| Compound | Space group | Case | Functional | Remark | Result |
|---|---|---|---|---|---|
| dissociation of SiIN(C(CH$_3$)(NCH$_3$))(CH$_3$)* into Me-amd* and SiI* on Si-terminated CoSi$_2$(111) | - | Me-amd: N,N'-dimethylacetamidinate | rev-vdW-DF2 | - | N-Si bond length in the transition state (breaking bond) 2.46 Å; magnitude of the imaginary vibrational wavenumber at the saddle point, slab kept rigid 62 cm⁻¹; Q$_{ads}$^TS (Bader, net) -0.53 e; ΔZPE‡ (forward) -0.03 eV |
| isolated neutral Mg–Ni atom pair | - | head-on impact, CM-frame energies, lowest electronic state obtained | scalar-relativistic CCSD(T) | not checked against measurements | minimum internuclear distance at a collision energy of 3000 eV 0.2875 Å |
| zb-Al$_{0.67}$Sc$_{0.33}$N:B with B on 16.7% of cation sites | - | fully relaxed, single Al$_{24}$Sc$_{16}$B$_8$N$_{48}$ SQS | r²SCAN+rVV10 | - | effective coordination number of N 2.7; average bond distance of N to its bonded neighbors 1.761 Å |
| amorphous AlOF | - | reaction Al(Me2amd)* + F* + H(Me2amd)(g) → Al(Me2amd)2* + HF(g) (Me2amd = N,N'-dimethylacetamidinate) at a top Al atom (originally bonded to 4 F and 2 O), in a rebuilt form of the surface, 1.39 nm² cell | ωB97M-V//r²SCAN+rVV10 | not checked against measurements; a state may be metastable; one site of one small amorphous model | reaction energy of ligand uptake 1.34 eV |
| a-InGaZnO (In:Ga:Zn = 4:1:1) | - | In atom (neighbours O at 2.03, 2.06, 2.06 and 2.11 Å; nearest metal Zn at 3.15 Å; 2.37 Å from the defect) at an O vacancy (charge +2; the missing O was bonded to 3 In and 1 Ga; nearest metals In at 2.2 Å, In at 2.4 Å, Ga at 2.6 Å, In at 2.8 Å and In at 3.8 Å) | LAK on r²SCAN geometries | such values missed their lab check, which had only other elements; a learned potential made the glass; the sign means little, as η is near 1 | nuclear quadrupole interaction constant C_Q(¹¹⁵In) 201 MHz; quadrupolar asymmetry parameter η$_Q$ 1 |
| B-Nb$_2$O$_5$ | C2/c, #15 | tungsten dopant on a niobium site (WNb) | HSE06 hybrid DFT | a lower state may be missing | zero-phonon energy for hole capture at a centre of charge 0 3.62 eV; Franck-Condon shift d$_{FC}$ for capture of a hole by a center of charge 0 0.90 eV; ⟨ħω⟩ (h⁺ capture, initial q = 0) 89 meV; lower limit on the Huang–Rhys factor for hole capture by a center of charge 0 10.0; classical barrier for nonradiative hole capture in charge state 0 2.07 eV; peak emission energy E$_{em}$ for hole capture at charge 0 (if radiative) 2.73 eV |
| SiC | P63mc | 4H polytype, in biaxial tension in (11-20), equal strains in the plane, free along its normal | HSE06 on r²SCAN geometries | on a coarse k-mesh that may miss the band edges | band gap at the r2SCAN maximum stress 2.24 eV |
| HfN | Fm-3m | H migration by the interstitial mechanism, no tunneling, under 1 bar of H2, as if the solution stayed dilute and no compound formed | RPBE + harmonic transition-state theory on rescaled r²SCAN geometries and vibrations | not checked against measurements | log10 permeability in atoms/(m·s) at 100 °C -20.6; log10 permeability in atoms/(m·s) at 400 °C -2.8; log10 permeability in atoms/(m·s) at 800 °C 5.5 |
| Si$_{0.75}$Ge$_{0.25}$(001)-2×1 with co-adsorbed H on surrounding sites | - | reaction Cl* + H* → HCl(g) (recombinative desorption) at the two atoms of one dimer (Si-Cl and Si-H), in-plane supercell area 2.41 nm² | r²SCAN+rVV10 | not checked against measurements; one random arrangement of the alloy | ΔE$_{rxn}$ (separated products) 3.04 eV; surface reaction energy excluding product desorption 2.77 eV; desorption energy E$_{des}$ (gaseous product) 0.27 eV |
| amorphous Al2O3 with 7.2 OH per nm² | - | reaction O-H* + MoO2Cl2 → O-MoO2Cl* + HCl at a full inhibitor layer of pyridine (bound by pyridine → pyridine*; 0.9 per nm²), 1.11 nm² cell | HSE06-D3(BJ)//r²SCAN+rVV10 | not checked against measurements; one patch of a glass that a learned potential made; the slab has a lower form | TS energy relative to separated reactants -1.06 eV; activation barrier from the adsorbed state 0.85 eV; reaction energy between isolated reactants and isolated products -1.24 eV |
| In-O bond breaking by HCl(aq) in In$_2$O$_3$ modeled as an In(OH)F(H$_2$O)-OIn(OH)$_2$(H$_2$O) cluster | - | pathway with the new ligand coordinating to the metal first, 3 additional explicit waters, preformed etchant complex at 1 mol/L | ωB97M-V/SMD//B3LYP-D4 | this method missed its lab check; the change with temperature is unreliable; the metal has fewer neighbors than in many solids, so may react far more easily than its film; the metal may hold too few waters; ωB97M-V's barriers on metals are below measured ones; forms with a further bridge, which can be much lower, were left out | Δ‡G at 80 °C (greatest increase from the reactants or any preceding local minimum) 45.6 kJ mol⁻¹; log10 of the reaction rate per bond in 1/s from the Eyring equation at 80 °C with the preassociated etchant complex at 1 M 6.1 |
| amorphous indium gallium oxide with an atomic In:Ga ratio of 1:5 | - | Ga atom (bonded to 4 O; 3.11 Å from the defect) at interstitial H (charge -1; as H on metal; nearest metals Ga at 1.7 Å, In at 2.0 Å, Ga at 3.1 Å, Ga at 3.2 Å and Ga at 3.2 Å) | r2SCAN meta-GGA | such values missed their lab check; a learned potential made the glass; usually not the lowest form at this charge; includes a lasting rearrangement of the glass | ⁷¹Ga QCC (C_Q) 19.0 MHz; quadrupolar asymmetry parameter η$_Q$ 0.58 |
| •Ga≡N3 defect near the interface of SiO$_2$ on polar-face GaN | - | 0.7 Å into the GaN from interface 1, the Ga face, (0001), of GaN against SiO2, total charge 0, reaction: among the atoms of Ga• + HF, a step that breaks Ga-O, Ga-F, Ga-O and O-H and forms Ga-F and H-H | HSE06 + transition-state theory with a kT/h prefactor | one path at one site in one model; a more direct path may be much lower; an end point may not be fully relaxed; may include a change elsewhere in the stack; more than one step, with one saddle converged; not checked against measurements | base-10 logarithm of the reverse rate constant (s⁻¹) including zero-point energy at 125 °C 2.9; base-10 logarithm of the reverse rate constant (s⁻¹) including zero-point energy at 400 °C 7.2 |
| aqueous conversion of [Ce(C2H5O7P2)(OH)(H2O)5]⁻ (square antiprismatic, doublet, ligand bound by 2 phosphoryl O, protonated at alcohol O and phosphoryl O) to [Ce(C2H5O7P2)(OH)(H2O)3]⁻ (octahedral, doublet, ligand bound by 2 phosphoryl O, protonated at alcohol O and phosphoryl O) | - | balanced by liquid water; ligand, in any protonation state: 1-hydroxyethane-1,1-diphosphonate | LC-ωPBE-D3(BJ)/SMD//B3LYP-D4 with no outer waters | not checked against measurements | standard Gibbs free energy change at 25 °C -22.6 kJ mol⁻¹ |
| Si dangling orbital (•Si≡Ge2Si) in the near-interface region of HfO$_2$/SiO$_2$ on (001)-oriented Si$_{0.75}$Ge$_{0.25}$ strained to the Si lattice | - | 0.6 Å into the Si0.75Ge0.25 from interface 4, the lower (001) face of Si0.75Ge0.25 against SiO2, total charge 0, reaction: Si• + H2 → Si-H + H | r²SCAN+rVV10 | one path at one site in one model; the released atom ends up bonded, not free; an end point may not be fully relaxed; the path dips below its end; the same calculation in HSE06 missed its lab check | activation energy of the reverse reaction 0.40 eV; energy of reaction (final minus initial state) 0.57 eV |
| W on Mo's site beside an adatom of H in free-standing monolayer 2H-MoS2 | - | - | r²SCAN+rVV10 | not checked against measurements | formation energy when neutral (from bcc W, H2 gas and bcc Mo) 1.79 eV |
| ZrO$_2$ in the polar orthorhombic Pca2_1 structure doped with Sn at 3.12% of cation sites and containing uncompensated O vacancies at 3.12% of O sites | - | zero stress, single Zr$_{31}$SnO$_{62}$ SQS cell, homogeneous polarization switching with polar and spacer layers interchanged | DFT (PBEsol) | the same calculation in r2SCAN+rVV10 missed its lab check; real films switch at far lower fields | theoretical intrinsic coercivity from the steepest slope of the polarization-reversal path, forward 8.5 MV/cm; backward-switching intrinsic E$_c$, from the steepest gradient of the energy–polarization path 8.3 MV/cm |
| gas-phase reaction MoCl5 + SiF(OSiH3)3 → MoCl4F + SiCl(OSiH3)3 | - | second reactant: a molecular model of a fluoride; surface modeled: silica | ωB97X-D3(BJ) | - | Mo–Cl interatomic distance for the bond that reacts in the first reactant 2.28 Å; MBO of the reacting Mo–Cl bond in reactant 1 1.13; q$_{Hirshfeld}$(Mo) in the first reactant 0.65 e; length of the reacting Si–F bond in the second reactant 1.58 Å; Mayer bond index for the Si-F bond that reacts in the second reactant 1.22; q(Si) (Hirshfeld, reacting atom of reactant 2) 0.63 e |
| the aqueous oxidation of the Si-Si bond of SiH2(OH)-Si(SiH3)(GeH3)2 (a cluster model of SiGe) by H2O2 | - | 3 further explicit waters, etchant at 1 mol/L, multistep oxidation | r²SCAN-D4/SMD//B3LYP-D4 | this method missed its lab check | complexation free energy at 25 °C (reactant complex minus separated reactants) 19.8 kJ mol⁻¹; Gibbs free energy of the first intermediate (adduct) relative to the separated reactants at 25 °C 61.6 kJ mol⁻¹; relative free energy at 25 °C of the adduct formed as the second intermediate, with the sum of the isolated reactants set to zero 39.2 kJ mol⁻¹; Gibbs energy of the third transition state relative to the separated reactants (Si-O forms, Si-Si breaks, O-O breaks and H transfer, 25 °C) 45.4 kJ/mol; free energy of the product complex with respect to the isolated reactants at 25 °C -472.2 kJ mol⁻¹ |
| LaF$_3$(0001) | - | ligand transfer F* + Al(CH3)3 → CH3* + AlF(CH3)2, which hands CH3 to a top La atom (originally bonded to 9 F), 1.33 nm² slab cell | transition-state theory on r²SCAN+rVV10 | this method missed its lab check on barriers; a higher saddle may lie on the way; a lower path may exist; the products lie above the transition state | lg(r/s⁻¹) per free surface site at 350 °C, starting from the gas at a pressure of 1 Torr -2.1; log10 k (k in s⁻¹) at 150 °C, starting from the adsorbed state -7.2; log10 k (k in s⁻¹) at 250 °C, starting from the adsorbed state -3.5; log10 k (k in s⁻¹) at 350 °C, starting from the adsorbed state -1.0 |
| dangling bond of O3≡Si• type near the SiO$_2$/Si$_{0.75}$Ge$_{0.25}$(001) interface (Si$_{0.75}$Ge$_{0.25}$ strained to Si) | - | 3.6 Å into the amorphous SiO2 from interface 2, total charge 0, reaction: Si-Cl + H2O → Si-OH + HCl | RPBE | one path at one site in one model; the reactants have a lower arrangement; not checked against measurements | E$_{rel}$ of the initial state (ref. charge-neutral passivated site alone and free H$_2$O) 0.57 eV |
| wurtzite-structure AlN containing 4.17 at.% magnesium and 4.17 at.% tin relative to total cations | - | fully relaxed, single Al$_{44}$Mg$_2$Sn$_2$N$_{48}$ SQS | DFT (PBEsol) | the same calculation in r2SCAN+rVV10 missed its lab check | kt² 7.9 % |
| isolated neutral Mg–Fe atom pair | - | spin treatment: unrestricted, state: lowest found | scalar-relativistic r²SCAN | - | number of spin-up minus spin-down electrons with the atoms 0.45 Å apart 0.00; number of spin-up minus spin-down electrons with the atoms 0.5 Å apart 0.00; number of spin-up minus spin-down electrons with the atoms 0.6 Å apart 0.00; number of spin-up minus spin-down electrons with the atoms 0.7 Å apart 0.00; number of spin-up minus spin-down electrons with the atoms 0.8 Å apart 0.00; number of spin-up minus spin-down electrons with the atoms 0.9 Å apart 0.00 |
| non-crystalline HfO$_2$ with 6.7 surface OH groups per square nanometer | - | reaction MoCl5 → MoCl4* + Cl* at a full inhibitor layer of 3-hexyne (bound by hexyne + H* → C6H11*; 2.5 per nm²), in-plane cell area 1.19 nm² | r²SCAN+rVV10 | not checked against measurements; in the adsorbed product the ligand only bridges to the surface; includes a rearrangement of the surface; one patch of a glass that a learned potential made | reaction energy before product desorption, relative to the separated reactants -1.94 eV |
| gaseous Li8(OtBu)8 in the saturated vapor over solid Li8(OtBu)8 | - | I$\bar{4}$ molecular crystal with 1 formula unit in the primitive unit cell | r²SCAN+rVV10//rev-vdW-DF2 | the same calculation in rev-vdW-DF2 missed its lab check on differences between like compounds; melting and decomposition are ignored; the crystal's structure is less sure, from a coarse mesh | mole fraction at the temperature giving a vapor pressure of 1 Torr 1 |
| C substituting for one Ta atom at a depth of 4.2 Å in Si-terminated TaSi$_2$(10$\bar{1}$2) | - | off-site relaxation of C | rev-vdW-DF2 | this method missed its lab check on pure metals; a host atom moved far off its site; metastable, as the impurity lies lower away from the site | substitution energy E$_{subst}$ with CH$_4$ gas minus 2 H$_2$ as the C source and solid Ta as the Ta sink 6.36 eV |
| bare Ru(0001) surface | - | inhibitor layer of butyltrihydroxysilane (bound by Si(nBu)(OH)3 → SiC4H11O3* + ½ H2), in-plane cell area 1.57 nm² | rev-vdW-DF2//r²SCAN+rVV10 | r2SCAN+rVV10 missed its lab check on layers' densities and losses | reaction energy per added molecule from 3.8 to 4.4 per nm² -2.20 eV; reaction energy per added molecule from 4.4 to 5.1 per nm² -0.81 eV; reaction energy per added molecule from 5.1 to 5.7 per nm² -0.12 eV |
| a-InGaZnO (In:Ga:Zn = 1:1:4) | - | 84 O atoms, defect-free, melt-quenched sample 1 | r2SCAN meta-GGA | not checked against measurements; a learned potential made the glass | mean initial-state O 1s BE shift from the all-site mean for the 5 sites with 1 In, 1 Ga and 2 Zn nearest neighbours 0.06 eV; mean initial-state O 1s core-level shift (CLS) of the 3 sites with 1 In and 2 Zn nearest neighbours, relative to the mean binding energy of all O sites -0.56 eV; mean initial-state O 1s core-level shift (CLS) of the 16 sites with 1 In and 3 Zn nearest neighbours, relative to the mean binding energy of all O sites -0.07 eV; O 1s XPS binding energy shift from the all-O average (initial-state approximation, mean of the 11 sites coordinated to 4 Zn) 0.12 eV |
| gas-phase reaction GaMe2(NMe2) → GaMe2 + NMe2 | - | - | a collision-limit estimate on ωB97M(2)//PBE0-D3(BJ) | not checked against measurements | upper bound on log10(k∞/s⁻¹) at 200 °C -18.2; upper bound on log10(k∞/s⁻¹) at 300 °C -11.7; upper bound on log10(k∞/s⁻¹) at 400 °C -7.0 |
| the aqueous equilibrium [Hf(H2O)8]⁴⁺ + Cl⁻ ⇌ [HfCl(H2O)7]³⁺ + H2O | - | - | DLPNO-CCSD(T)/CBS//B3LYP-D4 plus ωB97M-V/SMD solvation with no outer waters | the same calculation in ωB97M-V/SMD missed its lab check; the method's mean absolute error on like measurements is 9.5 log units | log10 of the complex formation constant at 25 °C 10.2 |
| the aqueous cleavage of the B-O bond of B(OH)2-OSi(OH)3 (a cluster model of borosilicate glass) by H2O2 (keeping its O-O bond) | - | 3 further explicit waters, etchant at 1 mol/L, associative path | LC-ωPBE-D3(BJ)/SMD//B3LYP-D4 | this method missed its lab check; the change with temperature is unreliable | log10 of the Eyring rate constant per bond (s⁻¹) at 80 °C and 1 M etchant 1.9 |
| Ti(N(CH3)2)2Cp adsorbed on N/Ti-terminated TiN(100) | - | - | rev-vdW-DF2 | this method missed its lab check | formation energy (reference phases: Ti(s), CH$_4$(g), NH$_3$(g), H$_2$(g)) 5.62 eV |